RPBE on r²SCAN+rVV10 geometries run on a shorted capacitor of monoclinic (P21/c) ZrO2 (001) between Mo(110) electrodes, 8 cation planes thick, clamped to the polar phase's lattice, twofold axis a along the polar phase's long axis, bcc Mo strained to fit the film, abrupt single-domain model (remark: the same calculation in HSE06 missed its lab check) finished: electron barrier height averaged over both interfaces = 0.80 eV, EF − E_VBM (mean of both interfaces) = 2.96 eV
DFT (r2SCAN) run on amorphous indium gallium zinc oxide with an atomic ratio of In:Ga:Zn = 1:3:2, O atom (bonded to 1 In, 2 Ga and 1 Zn at 1.91 to 2.34 Å), defect-free quenched configuration #4 (remark: such values missed their lab check; a learned potential made the glass; the sign means little, as η is near 1) finished: ¹⁷O NMR quadrupolar coupling parameter C_Q = -2.04 MHz, asymmetry parameter η of the electric field gradient tensor = 0.98
DFT (r2SCAN) run on amorphous indium gallium zinc oxide with an atomic ratio of In:Ga:Zn = 1:2:1, O atom (bonded to 2 In and 2 Zn at 1.97 to 2.21 Å), defect-free quenched configuration #4 (remark: such values missed their lab check; a learned potential made the glass) finished: ¹⁷O NMR quadrupolar coupling parameter C_Q = 2.88 MHz, asymmetry parameter η of the electric field gradient tensor = 0.36
rev-vdW-DF2//r²SCAN+rVV10 run on ScF₃(100) (5-fold-coordinated site), reaction Sc* + 3 F* + Ga(NMe2)3(g) → Sc vacancy + ScF2(NMe2)(g) + GaF(NMe2)2(g) at a top Sc atom (originally bonded to 5 F), 1.62 nm² slab cell (remark: r2SCAN+rVV10 missed its lab check on which materials etch; the vacancy's form may be peculiar to r2SCAN+rVV10) finished: overall reaction energy, normalized per atom removed = 5.51 eV
rev-vdW-DF2 run on OH adsorbate layer on the Si termination of TiSi(210) (axis convention b < c < a), slab cell with a surface area of 0.97 nm² (remark: not checked against measurements) finished: mean reaction energy per adsorbate for forming the adlayer from H₂O(g) and H₂(g), at 1.0 nm⁻² = -0.97 eV, mean reaction energy per adsorbate for forming the adlayer from H₂O(g) and H₂(g), at 4.1 nm⁻² = -0.98 eV, mean reaction energy per adsorbate for forming the adlayer from H₂O(g) and H₂(g), at 6.2 nm⁻² = -0.96 eV
scalar-relativistic Hartree-Fock run on two-atom system of uncharged V and Rb in free space, head-on approach along the lowest potential curve found, at the stated c.m. energy (remark: not checked against measurements) finished: minimum internuclear distance at a collision energy of 3 eV = 2.204 Å, minimum internuclear distance at a collision energy of 10 eV = 1.736 Å, minimum internuclear distance at a collision energy of 30 eV = 1.401 Å, minimum internuclear distance at a collision energy of 100 eV = 1.072 Å, minimum internuclear distance at a collision energy of 300 eV = 0.816 Å, minimum internuclear distance at a collision energy of 1000 eV = 0.566 Å
scalar-relativistic MP2 run on two-atom system of uncharged F and Al in free space, lowest-energy state found, separate α and β spatial orbitals (remark: unlike r2SCAN's) finished: N↑ − N↓ at 0.1 Å separation = 4
harmonic transition-state theory on optB88-vdW//rev-vdW-DF2 run on bond scission of adsorbed COOH that gives CO* and OH* on the Si-terminated (110) surface of Mo₃Si (remark: the same calculation in rev-vdW-DF2 missed its lab check on barriers; the saddle is mainly another motion than the bond's breaking) finished: log10 of the forward rate coefficient in s⁻¹ at 200 °C = 7.9, log10 of the forward rate coefficient in s⁻¹ at 300 °C = 8.9, log10 of the forward rate coefficient in s⁻¹ at 400 °C = 9.6, log10 of the site-normalized backward rate constant in s⁻¹ at unit coverages, 300 °C = -3.6
transition-state theory on optB88-vdW//r²SCAN+rVV10 run on amorphous Al₂O₃ film surface with an areal OH density of 7.2/nm², reaction C3H7Cl2OSi* + H2 → C3H8Cl2OSi + H* at a full inhibitor layer of trichloro(propyl)silane (bound by Si(nPr)Cl3 + H* → SiC3H7Cl2* + HCl; 2.7 per nm²), 1.11 nm² supercell, gas pressure 10 Pa (remark: r2SCAN+rVV10 missed its lab check on layers' densities and losses; one patch of a glass that a learned potential made; the loss may only thin the layer; the slab has a lower form; with estimated vibrations) finished: log10 of the net rate per site in s⁻¹ at 150 °C, ignoring competing reactions = -24.3, log10 of the net rate per site in s⁻¹ at 250 °C, ignoring competing reactions = -19.3, log10 of the net rate per site in s⁻¹ at 350 °C, ignoring competing reactions = -16.0, log10 of the net rate per site in s⁻¹ at 450 °C, ignoring competing reactions = -13.5
transition-state theory on optB88-vdW//r²SCAN+rVV10 run on clean Ru(0001), RuO4 adsorbed on a full inhibitor layer of trimethylamine (bound by NMe3 → C3H8N* + ½ H2; 3.2 per nm²), 1.57 nm² supercell, gas pressure 10 Pa (remark: not checked against measurements; with estimated vibrations) finished: log10 θ_mol,eq (fractional, non-reactive) at 250 °C = 0.0
r²SCAN ΔSCF run on amorphous In-Zn oxide (In:Zn = 2:1), Zn atom (with a share of the trapped electrons; neighbours O at 2.02, 2.04 and 2.11 Å; nearest metal In at 2.65 Å; 3.28 Å from the defect) at interstitial H (charge -1; as a hydroxyl; nearest metals In at 2.5 Å, Zn at 2.6 Å, In at 2.7 Å, In at 2.9 Å and In at 2.9 Å) (remark: not checked against measurements; a learned potential made the glass; it may ionize in a larger cell; metals trap two of the electrons, and in HSE06 such forms are almost never as stable as charge +1; includes a lasting rearrangement of the glass; without the cell's charged background, about 0.2 eV higher per unit of positive charge) finished: Zn 2p binding energy relative to the average for zinc in the defect-free film = 0.04 eV
r²SCAN+rVV10 run on Si₂N₂O glass, reaction Si-O + NH3 → Si-NH2 + H-O of one molecule with one Si-O bond, at a typical Si–O–Si linkage of 163°, breaking bond 1.61 Å, target Si bonded to 1 O and 3 N, leaving O to 2 Si (remark: a learned potential made the glass; other bonds change too) finished: ΔZPE of the pre-reaction complex (vs. free molecule + bare glass) = 0.18 eV, ZPE(products) − ZPE(free reactant molecule) − ZPE(empty glass) = 0.15 eV
rev-vdW-DF2 run on Al(CH3)Br adsorbed on Mo(111) finished: minimum adsorbate–surface Al–Mo distance = 2.65 Å, minimum adsorbate–surface Br–Mo distance = 2.63 Å, minimum adsorbate–surface C–Mo distance = 2.28 Å, Al-Br bond length of the adsorbed species = 2.56 Å, Al-C bond length of the adsorbed species = 2.19 Å, longest carbon-hydrogen bond length in the adsorbate = 1.12 Å
hybrid DFT (HSE06) run on O interstitial near the amorphous Al₂O₃/amorphous InGaZnO₄ interface, site in a-InGaZnO₄ at 1.5 Å from interface no. 1, bound to 1 O in the +2 state and to 1 Al plus 1 Ga in the -2 state, Fermi energy at the a-InGaZnO₄ valence band edge, vs. O₂ molecules (remark: one site in one model; not checked against measurements) finished: E_form(q = +2) = -1.12 eV, E_form(q = 0) = 1.58 eV
rev-vdW-DF2 run on Mg single atom + V_S(top) + V_S(bottom), same column, in free-standing 1H-NbS₂ monolayer (remark: not checked against measurements) finished: barrier to cross the sheet from its landing position = 1.95 eV
r²SCAN with semicore states run on amorphous indium gallium zinc oxide with an atomic ratio of In:Ga:Zn = 2:2:1, In atom (bonded to 5 O at 2.08 to 2.15 Å), defect-free quenched configuration #8 (remark: such values missed their lab check, which had only other elements; a learned potential made the glass) finished: ¹¹⁵In nuclear quadrupole coupling constant (C_Q) = -123 MHz
r²SCAN-D4//ωB97X-D3(BJ) run on gas-phase ion-pair formation e⁻ + TaEtCl4 → TaCl4⁻ + C2H5⁺ + e⁻ (remark: not checked against measurements; a ground state's spin is unsure) finished: thermochemical reaction threshold ΔE(0 K) = 8.70 eV
r²SCAN with semicore states run on non-crystalline In-Ga oxide of metal composition In:Ga = 3:1, O atom (bonded to 1 In and 2 Ga at 1.86 to 2.25 Å), defect-free quenched configuration #2 (remark: such values missed their lab check; a learned potential made the glass) finished: ¹⁷O NMR quadrupolar coupling parameter C_Q = 4.19 MHz
r²SCAN+rVV10 run on HBr/Si(100) at a coverage of 6.8 HBr per nm², starting from the clean p(2×2) buckled-dimer surface, 1.18 nm² slab cell (remark: a rebuilt layer, which a real surface needn't reach) finished: number of cleaved back bonds in the supercell = 4
transition-state theory on r²SCAN+rVV10 run on bare TiN(100), reaction Mo(cht)(CO)3 → Mo(cht)(CO)2* + CO* (Mo(cht)(CO)3 = tricarbonyl(cycloheptatriene)molybdenum) at a full inhibitor layer of acetic acid (bound by AcOH → C2H3O2* + ½ H2; 5.6 per nm²), less one molecule per cell,, 1.78 nm² cell, gas at 10 Pa (remark: not checked against measurements; a higher saddle may lie on the way; from a constrained structure, not a true saddle; with estimated vibrations) finished: Ea(from adsorbed state, 250 °C) in the Arrhenius rate law = 1.00 eV, log₁₀ of the Arrhenius prefactor for the surface reaction starting from the adsorbed state, in s⁻¹, at 250 °C = 13.1, log10 of the forward rate constant from the adsorbed state (s⁻¹) at 250 °C = 3.5, log kb (base 10, backward reaction, s⁻¹) at 250 °C = 11.3, log10(r_fwd / s⁻¹) per site at 250 °C, reverse reaction neglected = -1.2
harmonic transition-state theory on r²SCAN+rVV10//rev-vdW-DF2 run on the reaction TaI* → Ta* + I* on Si-terminated TaSi2(10-12) (remark: the same calculation in rev-vdW-DF2 missed its lab check on barriers; the surface itself rearranges) finished: log10 of the forward rate coefficient in s⁻¹ at 200 °C = -4.5, log10 of the forward rate coefficient in s⁻¹ at 300 °C = -1.6, log10 of the forward rate coefficient in s⁻¹ at 400 °C = 0.5, log10 of the site-normalized backward rate constant in s⁻¹ at unit coverages, 300 °C = 8.3
PBEsol ΔSCF on r²SCAN+rVV10 geometries run on hydroxylated α-cristobalite SiO₂(101) (single silanols, 4.9 OH/nm²), Zr atom (in C7H11NZr; bonded to N and 5 C, and to 2 O of the surface) of the adsorbed product of the step O-Zr(C5H5)(NMe2)2* + H → O-Zr(C5H5)(NMe2)* + HNMe2 (earlier: ZrCp(NMe2)3 binds at O-H and loses NMe2 as HNMe2), adsorption density 0.61 nm⁻² (remark: not checked against measurements; the product may have lower forms; about the mean of a spin-split line; less sure for a transition metal in a compound) finished: core-level Zr 3d5/2 binding-energy shift (relative to Zr bonded to 3 N and 5 C in gaseous ZrCp(NMe2)3) = 0.35 eV
r²SCAN ΔSCF on r²SCAN+rVV10 geometries run on am-InGaZnO₄ with a surface OH concentration of 6.9 per nm², surface O atom (bonded to Ga, and to Mo of the adsorbate; 0.5 Å below the adsorbate-free surface's top heavy atom; one of 2 alike) beside the adsorbed product of the step O-H* + O-MoO2Cl* → (O)2MoO2* + HCl (earlier: MoO2Cl2 binds at O-H and loses Cl as HCl), adsorption density 0.86 nm⁻² (remark: its lab check passed, but had no case like this; one small patch, and a learned potential made the glass; the surface is metastable, as it has a lower form; the product may have lower forms) finished: EB(O 1s) (adsorbate-free surface E_vac = 0, calibrated to one experimental line) = 535.80 eV, O 1s BE shift from the substrate signal = 1.25 eV, initial-state component of the O 1s binding energy shift with respect to the substrate line = 0.86 eV, final-state contribution to the O 1s core-level shift relative to the substrate peak = 0.39 eV
HSE06 (relaxed in HSE06) run on one F atom replacing one O atom in amorphous In-Ga-Zn oxide (In:Ga:Zn atomic ratio 1:1:2), original local environment of the O site: 1 Ga at 1.92 Å, 2 Zn at 1.94 and 2.03 Å, 1 In at 2.20 Å (remark: a learned potential made the glass; not checked against measurements; one site in one model; the ion has left its site, so it's more like an interstitial near a neutral vacancy; includes a lasting rearrangement of the glass) finished: (+/-) thermodynamic transition level below the conduction band edge = -0.66 eV
ωB97M-V//ωB97X-D3(BJ) run on gas-phase dissociative ionization e⁻ + InH3(OMe2) → InH2(OMe2) + H⁺ + 2 e⁻ (remark: not checked against measurements) finished: thermochemical reaction threshold ΔE(0 K) = 16.61 eV
LAK run on GaAuHf (P6̄m2), r2SCAN-optimized geometry finished: Sharvin conductance per unit area through the (0001) plane = 0.185 ×10¹⁵ S/m², Sharvin conductance per unit area through the (101̄0) plane = 0.174 ×10¹⁵ S/m², Sharvin conductance per unit area through the (112̄0) plane = 0.176 ×10¹⁵ S/m², Sharvin conductance per unit area through the (101̄1) plane = 0.183 ×10¹⁵ S/m²
LDA on PBEsol geometries run on ditungsten nitride (I4₁/amd), randomly distributed W vacancies, 6.2 defects per 100 lattice sites, i.e. 9% of the W sublattice finished: Fermi-level DOS per atom = 0.41 states/(eV atom)
DFT (r2SCAN) run on non-crystalline Ga-Zn oxide of metal composition Ga:Zn = 1:2, H atom (neighbours Ga at 1.63 Å (which has 4 O), Zn at 1.76 Å (3 O); nearest O at 2.46 and 2.52 Å) at an O vacancy holding one H (charge -1; as H on metal; the missing O was bonded to 1 Ga and 3 Zn; nearest metals Zn at 1.5 Å, Zn at 1.6 Å, Zn at 1.8 Å, Zn at 2.0 Å and Zn at 3.3 Å) (remark: such values missed their lab check, which had only other elements; a learned potential made the glass; metals trap two of the electrons, and in HSE06 such forms are almost never as stable as charge +1) finished: ²H NMR quadrupolar coupling parameter C_Q = 0.089 MHz, asymmetry parameter η of the electric field gradient tensor = 0.05
r²SCAN+rVV10 run on hexafluorobutadiene adsorbed on bare monoclinic HfO2(-111), coverage 0.76 per nm², reacted: split into C4F5 (on Hf and O) and F (on Hf), 1 C-F bond opened (remark: not checked against measurements; other products may be lower) finished: energy of reactive adsorption from the gas phase, negative for exothermic adsorption = -2.99 eV
transition-state theory on ωB97M-V//r²SCAN+rVV10 run on amorphous Si₃N₄ with 4.3×10¹⁴ cm⁻² NH₂ and 4.3×10¹⁴ cm⁻² NH, reaction [C7H5O2]* + Ru(EtCp)2 → EtCp* + [C7H5O2]Ru(EtCp) (Ru(EtCp)2 = bis(ethylcyclopentadienyl)ruthenium) at a full inhibitor layer of benzoic acid (bound by PhCOOH + NH2* → C7H5O2* + NH3; 4.3 per nm²), less one molecule per cell,, 1.16 nm² supercell, gas pressure 10 Pa (remark: not checked against measurements; from a constrained structure, not a true saddle; its edge-sharing tetrahedra may be unusually reactive; one patch of a glass that a learned potential made; the slab has a lower form; with estimated vibrations) finished: log10 of the forward rate constant from the adsorbed state (s⁻¹) at 250 °C = -55.1
optB88-vdW//rev-vdW-DF2 run on SiCl4 adsorbed on Ni-terminated δ-Ni2Si(100) (axes b < a < c) (remark: the same calculation in rev-vdW-DF2 missed its lab check) finished: adsorption energy ΔE_ads (exothermic negative) = -0.99 eV, formation energy w.r.t. HCl(g) + SiH₄(g) + H₂(g) = -4.24 eV
r²SCAN-D4//ωB97X-D3(BJ) run on gaseous NbCl4, name: niobium tetrachloride (remark: not checked against measurements) finished: ionisation energy (vertical) = 7.75 eV, first adiabatic ionization energy = 7.59 eV, VEA = 2.00 eV, EA_adiab = 2.42 eV, vertical photodetachment energy of the anion = 2.74 eV